First-principles data

formula & symmetry & functional & remark & magnetization M [μ_B/atom] \\
\hline
cubic V$_6$PtBe & Pm-3 & r2SCAN & the magnetic order is undecided & 0.00 \\
monoclinic AgNpO$_4$ & P2$_1$/c & r2SCAN & - & 0.00 \\
tetragonal NaInGeSiAs$_4$ & I-4 & r²SCAN+rVV10 & - & 0.00 \\
rhombohedral Sc$_2$PS & R-3m & PBEsol & - & 0.00 \\
cubic Li$_4$Be$_3$B$_3$ & Im-3m & r2SCAN & - & 0.00 \\
orthorhombic NaLaSnTe$_3$ & Imm2 & r²SCAN+rVV10 & - & 0.00 \\
monoclinic Tl$_2$In$_{10}$Ge$_3$Te$_{19}$ & C2 & r²SCAN+rVV10 & - & 0.00 \\
orthorhombic dititanium nitride & Pbcn & PBEsol & - & 0.00 \\
monoclinic Cu$_2$CdGeSe$_3$S & Cm & r2SCAN & - & 0.00 \\
YThO2N & P3m1 & r2SCAN & - & 0.00 \\
trigonal Sc$_2$AlTi$_4$Ge$_2$N$_{10}$ & P-3m1 & r2SCAN & - & 0.00 \\
triclinic HgZnSi$_2$As$_3$P & P1 & r²SCANh & - & 0.00 \\
ScIn(BO3)2 & R-3 & r2SCAN & - & 0.00 \\
tetragonal Ca$_2$BeSi$_2$O$_7$ & P-42$_1$m & r2SCAN & - & 0.00 \\
monoclinic Ag$_3$B$_5$O$_9$ & C2 & HSE06 & - & 0.00 \\
hexagonal thallium bismuth ditelluride & P6$_3$/mmc & r²SCAN+rVV10 & - & 0.00 \\
DyZrNS₂ & C2/m & r2SCAN & 4f moments left out & 0.00 \\
monoclinic Na$_4$CdP$_2$ & Cc & r²SCAN+rVV10 & - & 0.00 \\
monoclinic Tl$_4$PbO$_3$ & Cm & rev-vdW-DF2 & - & 0.00 \\
orthorhombic Sc$_3$TiN$_4$ & Cmmm & r2SCAN & - & 0.00 \\
orthorhombic MgAlSiAs$_3$ & C222$_1$ & r2SCAN & - & 0.00 \\
cubic TlIn$_2$Se$_4$ & Fd-3m & r2SCAN & - & 0.00 \\
orthorhombic InGa$_4$S$_5$ & Pnnm & r²SCAN+rVV10 & - & 0.00 \\
triclinic BaLa$_7$Y$_7$HfO$_{24}$ & P1 & r2SCAN & - & 0.00 \\
Cs2Si2Te2Se3 & P213 & r²SCAN+rVV10 & - & 0.00 \\
Ca3Bi2O8 & I41/a & r2SCAN & - & 0.00 \\
tetragonal Sr$_3$LaGa$_2$Ir$_2$As$_2$O$_6$ & P4mm & r2SCAN & - & 0.00 \\
ZnBeTe2 & I-42d & HSE06+D3 & - & 0.00 \\
hexagonal La$_3$Bi$_2$Te$_3$ & P6$_3$/mcm & r²SCAN+rVV10 & - & 0.00 \\
tetragonal Ba$_4$Sr$_4$PbFe$_4$Hf$_2$O$_{16}$Br$_6$ & P-4m2 & r²SCAN+U & - & 0.00 \\
inverse perovskite Ti$_3$InN & - & r²SCAN+rVV10 & - & 0.00 \\
YOF & P21/m & r2SCAN & - & 0.00 \\